Simulation summary

| compound | space group | system | theory | remark | result |
|---|---|---|---|---|---|
| Si-O bond breaking by OH⁻(aq) in SiO₂ modeled as a SiF₃-OSi(OH)₂F cluster | - | 3 further explicit waters, etchant at 1 mol/L, associative path | ωB97M-V/SMD//B3LYP-D4 | this method missed its lab check | gas-phase electronic part of the Gibbs energy barrier at 25 °C 108.4 kJ/mol; continuum solvation part of the Gibbs energy barrier at 25 °C -40.2 kJ/mol; zero-point part of the Gibbs energy barrier at 25 °C -8.1 kJ/mol; thermal enthalpy part of the Gibbs energy barrier at 25 °C -7.1 kJ/mol; entropic (-TΔS) part of the Gibbs energy barrier at 25 °C 17.2 kJ/mol |
| 3C-SiC | - | Geᵢ migration, path: the lowest for long-range travel, charge 0 | r²SCAN | a rival form or path lies close; not checked against measurements | lowest principal value of the saddle's elastic dipole less the ground state's orientation average (positive if it expands the crystal) -21.4 eV; middle principal value of the saddle's elastic dipole less the ground state's orientation average (positive if it expands the crystal) -9.8 eV; highest principal value of the saddle's elastic dipole less the ground state's orientation average (positive if it expands the crystal) 10.6 eV |
| ZB InAs | - | Er on In's site, neutral, 1e20 defects/cm³, 300 K, relaxation-time approximation | PBEsol (partly with r²SCAN force constants) + T-matrix and Boltzmann transport | the same calculation in r2SCAN missed its lab check; the host's gap nearly or wholly closes in this functional | phonon frequency (below which 50% of the heat is carried) 0.86 THz; phonon mean free path (below which 50% of the heat is carried) 190 nm |
| atomic Cl adsorbed on Si-terminated ZrSi2(021) (axes c < a < b) | - | - | r²SCAN+rVV10//rev-vdW-DF2 | the same calculation in rev-vdW-DF2 missed its lab check on binding energies | harmonic free energy of adsorption at 10 Pa (200 °C) -3.03 eV; harmonic free energy of adsorption at 10 Pa (300 °C) -2.82 eV; harmonic free energy of adsorption at 10 Pa (400 °C) -2.62 eV |
| reaction CH₂FO(g) → HCOF(g) + H(g) | - | parent molecule: fluoromethoxy radical | B2GP-PLYP-D3(BJ)//ωB97X-D3(BJ) | not checked against measurements | bond dissociation energy at 0 K 0.33 eV |
| 4H-SiC:Sb (P63mc, [Sb] = 3.0×10²¹ cm⁻³, 6.25% of Si sites) | - | periodic array of neutral dopants, site beside 4 C (quasi-cubic), at the undoped r2SCAN lattice, site symmetry 3m, no spin-orbit coupling | TASK on r²SCAN geometries | not checked against measurements; another form is close in energy, and other methods may prefer it | band velocity relative to the undoped band's (corrected for the array's band folding, at the Fermi surface) 0.96; spectral weight kept by the unfolded band (at the Fermi surface) 90 %; share of the band on Sb (at the Fermi surface) 18 %; share of the band on the replaced atom before doping (at the Fermi surface) 4.1 % |
| amorphous mixed oxide of indium, gallium and zinc in the atomic proportions 1:2:1 | - | O atom (neighbours In at 2.05 Å (which has 5 O), In at 2.11 Å (5 O), In at 2.14 Å (4 O); 3.02 Å from the defect) at an O vacancy (charge 0; the missing O was bonded to 1 In and 2 Ga; nearest metals In at 1.6 Å, Ga at 1.7 Å, Ga at 2.9 Å, In at 3.1 Å and Zn at 3.4 Å) | r²SCAN ΔSCF | not checked against measurements; a learned potential made the glass; includes a lasting rearrangement of the glass | core-level O 1s binding-energy shift (relative to its element's mean in the defect-free film) -1.14 eV |
| a-Si₃N₄ with 4.3 NH₂/nm² and 4.3 NH/nm² | - | reaction Ru(tmm)(CO)3 → Ru(tmm)(CO)2* + CO (Ru(tmm)(CO)3 = tricarbonyl(trimethylenemethane)ruthenium) at a full inhibitor layer of benzoic acid (bound by PhCOOH + NH2* → C7H5O2* + NH3; 4.3 per nm²), 1.16 nm² cell, gas at 10 Pa | transition-state theory on optB88-vdW//r²SCAN+rVV10 | not checked against measurements; from a constrained structure, not a true saddle; its edge-sharing tetrahedra may be unusually reactive; one patch of a glass that a learned potential made; the final products' energy is unknown; the slab has a lower form; with estimated vibrations | log10 of the net rate per site in s⁻¹, ignoring competing reactions (150 °C) -55.2; log10 of the net rate per site in s⁻¹, ignoring competing reactions (250 °C) -44.7; log10 of the net rate per site in s⁻¹, ignoring competing reactions (350 °C) -37.5 |
| layered hexagonal Al₀.₇₅Sc₀.₂₅N doped with 8.33 cat% La, held flat | - | clamped to the wurtzite phase's (0001) plane at -2% biaxial strain, one quasi-random Al32Sc12La4N48 cell | r²SCAN+rVV10 | the same calculation in HSE06 missed its lab check | calculated band gap (counting any defect levels) 1.95 eV |
| bare Ru(0001) slab | - | reaction Ru(dmbd)(CO)3 → Ru(dmbd)(CO)2* + CO* (Ru(dmbd)(CO)3 = tricarbonyl(2,3-dimethylbutadiene)ruthenium) at a full inhibitor layer of aniline (bound by aniline → C6H6N* + ½ H2; 1.9 per nm²), 1.57 nm² cell, gas at 10 Pa | transition-state theory on rev-vdW-DF2//r²SCAN+rVV10 | not checked against measurements; from a constrained structure, not a true saddle; the rate leaves out the wait in a deeper state, so may be far too fast; the top may be a constrained point on the way into the layer; with estimated vibrations | log10 of the net rate per site in s⁻¹, ignoring competing reactions (150 °C) -0.9; log10 of the net rate per site in s⁻¹, ignoring competing reactions (250 °C) -1.2; log10 of the net rate per site in s⁻¹, ignoring competing reactions (350 °C) -1.4 |
| the gas-phase dissociative ionization e⁻ + GeMeF2 → GeMeF⁺ + F + 2 e⁻ | - | - | ωB97M-V//ωB97X-D3(BJ) | not checked against measurements | thermochemical threshold energy at 0 K 12.82 eV |
| ZrO₂:Y (6.25 cat%) in the monoclinic P21/c phase with compensating V_O on 1.56% of sites | - | clamped to the polar phase's (001) plane at -2% biaxial strain, in its own lowest orientation, one quasi-random Zr30Y2O63 cell | r²SCAN | not checked against measurements | shortest edge of the pseudocubic cell 4.986 Å; middle edge of the pseudocubic cell 5.190 Å; longest edge of the pseudocubic cell 5.430 Å |
| substitutional N on the Si site with added H near the Al₂O₃/Si(001) interface | - | 3.5 Å into the Si from interface 1, the upper (001) face of Si against Al2O3 | HISS | one site in one model; includes a wider rearrangement of the stack; not checked against measurements | binding energy (positive if bound) relative to a free H atom (charge +1 before and after) 2.21 eV |
| the reaction SiHF* → SiF* + H* on Ni/Si-terminated NiSi(111) | - | - | optB88-vdW//rev-vdW-DF2 | not checked against measurements | reaction energy (each species adsorbed separately) -0.66 eV |
| alpha-quartz SiO₂ | No. 154 | carbon at an interstitial site (Cᵢ), charge -1, C1 symmetry | HSE06 at r²SCAN's lattice | - | bond length C-O (at the defect) 1.332 Å |
| nitrogen substituting for oxygen near the interface of amorphous SiO₂ on amorphous InGaZnO₄, model 2 | - | 6.4 Å into the amorphous InGaZnO4 from interface 1 | HISS | one site in one model; shallow levels aren't counted; includes a wider rearrangement of the stack | stable charge with the Fermi level at the VBM of amorphous InGaZnO4 4 e; stable charge with the Fermi level at the CBM of amorphous InGaZnO4 -1 e |
| surface reaction C₂H₆* → C₂H₅* + H* on the Si-terminated IrSi(011) surface (axes b < a < c) | - | - | harmonic transition-state theory on rev-vdW-DF2 | this method missed its lab check on barriers | log10 of the forward rate constant in s⁻¹ (200 °C) 2.0; log10 of the forward rate constant in s⁻¹ (300 °C) 3.6; log10 of the forward rate constant in s⁻¹ (400 °C) 4.7; log10 of the backward rate constant in s⁻¹ (300 °C, per site at unit coverages) 0.7; log10 of the reaction probability per collision from the gas (300 °C) -8.3 |
| Zn-site-doped ZnO (P63mc, [Sb]/([Sb]+[Zn]) = 2.78%, N_Sb = 1.2×10²¹ cm⁻³) | - | periodic array of neutral dopants, at the undoped r2SCAN lattice, site symmetry 3m, no spin-orbit coupling | HSE06 on r²SCAN geometries | this method missed its lab check; another form is close in energy, and other methods may prefer it | Fermi level above the valence band edge 3.617 eV; rise of the absorption edge 1.248 eV; optical effective mass of the electrons 0.507 m_e; unscreened plasma energy 1.79 eV |
| Co | Fm-3m | Li on Co's site | RPBE | this method missed its lab check | relaxation volume 0.7 Å³; slope of the formation energy with tensile biaxial strain in the (111) plane -13 meV/%; slope of the formation energy with tensile strain under uniaxial stress along [100] -2 meV/% |
| interstitial O near the interface of amorphous Al2O3 on amorphous InGa3Zn2O8 | - | 0.9 Å into the amorphous InGa3Zn2O8 from interface 2, bonded to 1 Al + 1 In + 1 O at charge +2, bonded to 1 Ga + 1 In + 1 Zn at charge -2 | HSE06 | one site in one model; the defect moves or rebonds away from this site; its depth differs with its charge | net spin moment (charge state -2) 0.00 μB; length of the O atom's shortest bond, to Ga (charge state -2) 1.805 Å; intrinsic atomic orbital (IAO) charge of the O atom (charge state -2) -0.92 e |
| amorphous InGaZnO4 (cooled at 270 K/ps) | - | In atom (neighbours O at 2.08, 2.09, 2.14, 2.17 and 2.24 Å; nearest metal Ga at 3.04 Å), defect-free, quenched sample 8 | HSE06 ΔSCF on r²SCAN geometries | not checked against measurements; a learned potential made the glass | core-level In 3d binding-energy shift (relative to its element's mean in the defect-free film) 0.58 eV |
| a C vacancy near the interface of SiO2 on 4H-SiC(11-20) | - | 3.8 Å into the 4H-SiC from interface 2, at a site bonded to 4 Si | TASK | one site in one model; a metastable level in HSE06; a nearby site is lower; a lower state of another sort isn't counted; the same calculation in HSE06 missed its lab check | transition level above valence band of 4H-SiC (+2/+1) 1.18 eV |
| CH₃C(CH₂)CH₃ adsorbate on Mo(111) | - | - | rev-vdW-DF2 | - | zero-point energy change on adsorption -0.06 eV; net Bader charge on the adsorbate -0.76 e; work function change on adsorption (one adsorbate per 1.2 nm²) -0.44 eV; highest harmonic wavenumber of the adsorbate 2994 cm-1 |
| gaseous RuH2Cl2 | - | name: dichlorodihydridoruthenium | r²SCAN-D4//ωB97X-D3(BJ) | the singlet is spin-contaminated, so the true gap is probably about twice this | electronic energy of the singlet relative to the triplet 0.32 eV |
| uncovered Mo(110) compared with a NH₂/NH₃ (3:1)-terminated AlN(0001) surface, one group per top Al atom | - | initial uptake of MoCl5 after the inhibitor pyridine (100 Pa; a full layer wherever it stays), precursor at 10 Pa | transition-state theory on r²SCAN+rVV10 (no better than guessing on published processes) | this method missed its lab check on sticking probabilities; first steps on ideal surfaces, not a film's selectivity; this approach missed its lab check on selectivity; uptake on AlN may be too low; uptake on Mo(110) may be too high | log10 of the uptake rate on Mo(110) over that on AlN (250 °C) 3.2; log10 of the uptake rate on Mo(110) over that on AlN (400 °C) 3.6 |
| hydrogen-covered silicon (001)-2×1 surface with a single subsurface phosphorus atom immediately under the reacting site | - | reaction BH3(g) + H* → BH2* + H2(g) (exchange with a surface group; the two bonds swap partners) at a surface Si atom, 2.36 nm² cell | HSE06-D3(BJ)//r²SCAN+rVV10 | not checked against measurements; a higher saddle may lie on the way; its electronic state is in doubt; the saddle covers only a later part of the step | activation barrier (from the adsorbed state) 0.83 eV; transition-state energy (relative to the separated reactants) -0.13 eV |
| the reaction SiBr2I2* → SiBrI2* + Br* on Si-terminated tetragonal WSi2(112) | - | - | harmonic transition-state theory on r²SCAN+rVV10//rev-vdW-DF2 | the same calculation in rev-vdW-DF2 missed its lab check on barriers | log10 of the backward rate constant in s⁻¹ (300 °C, per site at unit coverages) -1.9; log10 of the reaction probability per collision from the gas (300 °C) 0.0 |
| Si₂H₆-adsorbed hydroxylated m-ZrO₂ (-111) surface, 4.5 bridging OH groups/nm² | - | coverage 0.75 per nm², intact | r²SCAN+rVV10 | a bond of the surface opens | deformation energy of the surface 1.08 eV; deformation energy of the adsorbate 2.07 eV; interaction energy of the deformed adsorbate and surface -3.98 eV; nonlocal dispersion term of the adsorption energy -0.38 eV |
| slab model of the antipolar orthorhombic Pbca HfO₂ (001) surface (free-standing, 6 cation layers) | - | indexed on a 10.0 × 5.2 × 5.0 Å cell, in-plane lattice relaxed, with areas as cut, bare | r²SCAN+rVV10 | not checked against measurements; the k-mesh can miss a band edge | electron affinity (from the bulk band edge, mean of both faces) 2.94 eV |
| gaseous InMe3(OH2) | - | name: aquatrimethylindium | ωB97M-V without VV10//ωB97X-D3(BJ) | not checked against measurements | mean static electronic polarizability 13.0 Å³ |
| EI fragmentation pathway AsI + e⁻ → As⁺ + I + 2e⁻ (gas phase) | - | - | r²SCAN-D4//ωB97X-D3(BJ) | not checked against measurements; an atom's spin-orbit lowering may be too small | thermochemical threshold energy at 0 K 12.23 eV |
| layered hexagonal (held flat) Al0.75Sc0.25N with Y on 8.33% of the cation sites | - | clamped to the wurtzite phase's (0001) plane at +1% biaxial strain, one quasi-random Al32Sc12Y4N48 cell | r²SCAN | not checked against measurements | energy relative to the wurtzite film 223.0 meV per formula unit |